Simulation summary

V2MoO8 (space group C2/m), at 4 GPa by SOGGA => density of states N(E) averaged over approximately EF ± 0.4 eV 0.159 states/eV per atom